When a free-standing 0.7 nm thick (110) film of Nb [Im-3m] (3 atomic layers, with 6.4 F atoms/nm² adsorbed in an ordered layer on the top face) is calculated with RPBE on rescaled r2SCAN geometries (remark: this method missed its lab check on elements' work functions), the average work function of the top and bottom surfaces is 4.27 eV.

We ran HSE06 hybrid DFT on a silicon vacancy defect adjacent to interstitial hydrogen (Vac_Si–Hᵢ) in alpha-quartz SiO₂ [P3₂21, #154] (in its lowest form at each charge) (remark: the supercell may bias an open shell's anisotropy; depends on the cell's size; not checked against measurements) and found that its lowest principal value of the elastic dipole tensor for q = +1, EF = E_VBM (positive = expansive) is -28.1 eV, its median eigenvalue of Pij for q = +1 and EF = Ev (positive = lattice expansion) is -0.2 eV and its most positive principal value of the elastic dipole tensor for charge state +1, Fermi level pinned at the VBM (positive for an expansive defect) is 9.3 eV.